Computed values

According to DFT (r2SCAN), Cr2CAs [P63/mmc] has a R at λ = 450 nm of 45 %, a R at λ = 550 nm of 52 %, a R at λ = 633 nm of 57 % and a R at λ = 650 nm of 57 %. At the DFT (r2SCAN) level, NbSi [P212121] shows a R at λ = 450 nm of 49 %, a R at λ = 550 nm of 51 %, a R at λ = 633 nm of 54 % and a R at λ = 650 nm of 54 %. At the DFT (r2SCAN) level, YPd2Sn2 [P4/nmm] shows a R at λ = 450 nm of 42 %, a R at λ = 550 nm of 48 %, a R at λ = 633 nm of 58 % and a R at λ = 650 nm of 62 %. At the DFT (r2SCAN) level, Ni5RhZn4 [P4/mmm] shows a R at λ = 450 nm of 54 %, a R at λ = 550 nm of 64 %, a R at λ = 633 nm of 68 % and a R at λ = 650 nm of 68 %. According to r²SCAN+rVV10, Tl2Te2Se3 [C2/m] has a R at λ = 450 nm of 38 %, a R at λ = 550 nm of 35 %, a R at λ = 633 nm of 35 % and a R at λ = 650 nm of 35 %. At the DFT (r2SCAN) level, Ta3Mo [Immm] shows a R at λ = 450 nm of 51 %, a R at λ = 550 nm of 50 %, a R at λ = 633 nm of 54 % and a R at λ = 650 nm of 55 %. At the DFT (r2SCAN) level, CaYAg3 [Cmcm] shows a R at λ = 450 nm of 57 %, a R at λ = 550 nm of 68 %, a R at λ = 633 nm of 73 % and a R at λ = 650 nm of 74 %. According to DFT (r2SCAN), Zr3Rh5 [Cmcm] has a R at λ = 450 nm of 54 %, a R at λ = 550 nm of 52 %, a R at λ = 633 nm of 55 % and a R at λ = 650 nm of 55 %.